Computed values

Compound, Symmetry, Method, Result
Cu-Ag-Au compound CuAg5Au2, "Pbam, #55", DFT (r2SCAN), Cu 3d partial density of states at the Fermi level per eV per Cu atom 0.093; Ag 4d partial density of states at the Fermi level per eV per Ag atom 0.038; Au 5d partial density of states at the Fermi level per eV per Au atom 0.085
MnPt5Sn, P4/mmm, DFT (r2SCAN), Mn 3d partial density of states at the Fermi level per eV per Mn atom 0.21; Pt 5d partial density of states at the Fermi level per eV per Pt atom 0.51; Sn 5s partial density of states at the Fermi level per eV per Sn atom 0.055; Sn 5p partial density of states at the Fermi level per eV per Sn atom 0.23
Mg2In8Bi, P4/mmm, DFT (r2SCAN), In 5s partial density of states at the Fermi level per eV per In atom 0.14; In 5p partial density of states at the Fermi level per eV per In atom 0.30; Bi 6s partial density of states at the Fermi level per eV per Bi atom 0.051; Bi 6p partial density of states at the Fermi level per eV per Bi atom 0.49
Sr-Mg-Zn compound Sr2MgZn6, "P-3m1, #164", DFT (r2SCAN), Sr 4d partial density of states at the Fermi level per eV per Sr atom 0.83; Zn 3d partial density of states at the Fermi level per eV per Zn atom 0.006
VMn2Rh, P4/mmm, DFT (r2SCAN), V 3d partial density of states at the Fermi level per eV per V atom 0.29; Mn 3d partial density of states at the Fermi level per eV per Mn atom 0.22; Rh 4d partial density of states at the Fermi level per eV per Rh atom 0.38
La-Pd-Zn compound La2Pd5Zn2, "P4/mmm, #123", DFT (r2SCAN), La 5d partial density of states at the Fermi level per eV per La atom 0.75; La 4f partial density of states at the Fermi level per eV per La atom 0.084; Pd 4d partial density of states at the Fermi level per eV per Pd atom 0.15; Zn 3d partial density of states at the Fermi level per eV per Zn atom 0.011
Ca3Au4Zn2Sn2, P-3m1, DFT (r2SCAN), Ca 3d partial density of states at the Fermi level per eV per Ca atom 0.50; Au 5d partial density of states at the Fermi level per eV per Au atom 0.057; Zn 3d partial density of states at the Fermi level per eV per Zn atom 0.004; Sn 5s partial density of states at the Fermi level per eV per Sn atom 0.037; Sn 5p partial density of states at the Fermi level per eV per Sn atom 0.67
Y-Ir-Sn compound YIrSn3, "I4mm, #107", DFT (r2SCAN), Y 4d partial density of states at the Fermi level per eV per Y atom 0.33; Ir 5d partial density of states at the Fermi level per eV per Ir atom 0.27; Sn 5s partial density of states at the Fermi level per eV per Sn atom 0.040; Sn 5p partial density of states at the Fermi level per eV per Sn atom 0.18
titanium chromium gallium carbide (TiCr3Ga2C2), "P3m1, #156", DFT (r2SCAN), Ti 3d partial density of states at the Fermi level per eV per Ti atom 0.55; Cr 3d partial density of states at the Fermi level per eV per Cr atom 0.50; Ga 4s partial density of states at the Fermi level per eV per Ga atom 0.020; Ga 4p partial density of states at the Fermi level per eV per Ga atom 0.16; C 2p partial density of states at the Fermi level per eV per C atom 0.059
Ag-Au-Al compound Ag14AuAl, "Amm2, #38", DFT (r2SCAN), Ag 4d partial density of states at the Fermi level per eV per Ag atom 0.038; Au 5d partial density of states at the Fermi level per eV per Au atom 0.067; Al 3p partial density of states at the Fermi level per eV per Al atom 0.51
Cu-Au compound Cu3Au, "P63/mmc, #194", DFT (r2SCAN), Cu 3d partial density of states at the Fermi level per eV per Cu atom 0.10; Au 5d partial density of states at the Fermi level per eV per Au atom 0.096
Pd-Pt-Cu compound Pd5Pt2Cu5, "C2/m, #12", DFT (r2SCAN), Pd 4d partial density of states at the Fermi level per eV per Pd atom 0.75; Pt 5d partial density of states at the Fermi level per eV per Pt atom 1.29; Cu 3d partial density of states at the Fermi level per eV per Cu atom 0.27
ZrAuAl, Pnma, DFT (r2SCAN), Zr 4d partial density of states at the Fermi level per eV per Zr atom 0.90; Au 5d partial density of states at the Fermi level per eV per Au atom 0.11; Al 3p partial density of states at the Fermi level per eV per Al atom 0.19
zinc platinum oxide (ZnPt2O6), "P-31m, #162", DFT (r2SCAN), Zn 3d partial density of states at the Fermi level per eV per Zn atom 0.042; Pt 5d partial density of states at the Fermi level per eV per Pt atom 0.43; O 2p partial density of states at the Fermi level per eV per O atom 0.32
Ca-Mg-Cu compound CaMg3Cu2, "P6/mmm, #191", DFT (r2SCAN), Ca 3d partial density of states at the Fermi level per eV per Ca atom 0.59; Cu 3d partial density of states at the Fermi level per eV per Cu atom 0.054
lanthanum nickel rhodium silicide (La2NiRhSi4), "Amm2, #38", DFT (r2SCAN), La 5d partial density of states at the Fermi level per eV per La atom 0.50; La 4f partial density of states at the Fermi level per eV per La atom 0.074; Ni 3d partial density of states at the Fermi level per eV per Ni atom 0.87; Rh 4d partial density of states at the Fermi level per eV per Rh atom 0.67; Si 3p partial density of states at the Fermi level per eV per Si atom 0.22